DFT results

At the r²SCAN+rVV10//rev-vdW-DF2 level, the reaction Ir(C2H4)2Cp(g) + 19/2 H2(g) → Ir(s) + C2H4(g) + 7 CH4(g) (remark: this method missed its lab check, putting depositions too far uphill) shows an electronic reaction energy of -9.32 eV, a reaction free energy with each gas at 1 bar (200 °C) of -6.99 eV, a reaction free energy with each gas at 1 bar (300 °C) of -6.79 eV and a reaction free energy with each gas at 1 bar (400 °C) of -6.56 eV.
At the RPBE//rev-vdW-DF2 level, the reaction ScCp2Cl(g) + 4 Al(C2H5)3(g) → Al3Sc(s) + AlCl(g) + 2 CpH(g) + 12 C2H4(g) + 5 H2(g) (remark: this method missed its lab check, putting depositions too far uphill) shows an electronic reaction energy of 11.70 eV, a reaction free energy with each gas at 1 bar (200 °C) of 0.73 eV, a reaction free energy with each gas at 1 bar (300 °C) of -1.22 eV and a reaction free energy with each gas at 1 bar (400 °C) of -3.14 eV.
At the optB88-vdW//rev-vdW-DF2 level, the reaction Ir(EtCp)(cod)(g) + AlCl3(g) + 6 H2(g) → IrAl(s) + 15/2 C2H4(g) + 3 HCl(g) (cod: 1,5-cyclooctadiene) (remark: this method missed its lab check, putting depositions too far uphill) shows an electronic reaction energy of 3.38 eV, a reaction free energy with each gas at 1 bar (200 °C) of 0.74 eV, a reaction free energy with each gas at 1 bar (300 °C) of 0.12 eV and a reaction free energy with each gas at 1 bar (400 °C) of -0.48 eV.
At the optB88-vdW//rev-vdW-DF2 level, the reaction RuCp2(g) + 10 (CH3)2NNH2(g) → Ru(s) + 10 CH3NCH2(g) + 10 HCN(g) + 15 H2(g) (remark: this method missed its lab check, putting depositions too far uphill) shows an electronic reaction energy of 15.70 eV, a reaction free energy with each gas at 1 bar (200 °C) of -5.74 eV, a reaction free energy with each gas at 1 bar (300 °C) of -9.27 eV and a reaction free energy with each gas at 1 bar (400 °C) of -12.85 eV.